Simulation summary

When TaRu3 [Pm-3m, No. 221] is calculated with LAK, the V/N is 15.1 Å³ per atom.
We ran GGA-PBE on ZrPdSi2 [Pmn2_1, No. 31] and found that its mean density of states in a window of roughly ±0.2 eV centred on EF is 0.270 states/eV per atom.
When Ga2AlAs3 [Imm2] is calculated with GFN1-xTB (tight binding), the V/N is 23.2 Å³ per atom.
When IrSi2 [Fm-3m] (+2.4% uniaxial strain along [001], other dimensions held) is calculated with r²SCAN, the computed band gap Eg is 0.00 eV.